DFT results

When Se-site Cr (site 2 of 2) in β-SeO2 (site fraction 1/8) is calculated with r²SCAN+rVV10 (remark: doubtful), the largest single-site spin moment (m_max) is 1.544 μB.

When LiUO3 (space group R3c) is calculated with DFT-PBEsol, the largest single-site spin moment (m_max) is 0.846 μB.

We ran r²SCAN-L on pyrochlore Nd2Pt2O7 and found that its largest single-site spin moment (m_max) is 2.776 μB.

We ran DFT-PBEsol on LiPrGe (space group No. 189) and found that its largest single-site spin moment (m_max) is 1.995 μB.

When the (100) surface plane of UNCl (space group No. 129) (slab thickness = 15.3 Å) is calculated with DFT (r2SCAN), the largest single-site spin moment (m_max) is 2.052 μB.

When a neutral Te-on-Pb antisite (site 1 of 5) in Pb5CdSe3Te3 (space group No. 25) (24-site supercell) is calculated with mTASK, the largest single-site spin moment (m_max) is 0.001 μB.

We ran DFT-PBEsol on Mg2CuF8 (space group C2/m) and found that its largest single-site spin moment (m_max) is 0.489 μB.

We ran BLYP on the (110) surface plane of CrAs2 (space group No. 36) (slab thickness = 8.8 Å) and found that its largest single-site spin moment (m_max) is 2.847 μB.

When Re substituting for Ta in SrTa2O6 (space group Pnma) (1 in 8) is calculated with DFT-PBEsol (remark: doubtful: differences from other cells or methods may come from unequal k-meshes, smearings or other settings), the largest single-site spin moment (m_max) is 0.919 μB.

We ran hybrid DFT (HSE06) on Ba2Sr2TiCoO8 (space group No. 38) and found that its largest single-site spin moment (m_max) is 1.023 μB.

When Bi6Sb6O6AsS11 (space group No. 35) is calculated with TM (remark: doubtful), the largest single-site spin moment (m_max) is 0.033 μB.

We ran PBEsol+U on Li4NpO5 (space group No. 87) and found that its largest single-site spin moment (m_max) is 1.253 μB.